## α-quartz SiO2, carbon dopant on an oxygen site complexed with a boron dopant on a silicon site, charge 0, spin 1/2, about C1 symmetry, nucleus: O with 2 Si at 1.61 to 1.63 Å, 2.93 Å from the atom with the most spin
DD-PBE0 on HSE06 geometries results
¹⁷O isotropic hyperfine coupling constant: -9.62 MHz
A_dip(¹⁷O) (A∥ = A_iso + 2A_dip): -1.59 MHz
¹⁷O nuclear quadrupole coupling e²Qq/h: -5.79 MHz
spin density integrated over the atom's Voronoi cell: 0.011 electrons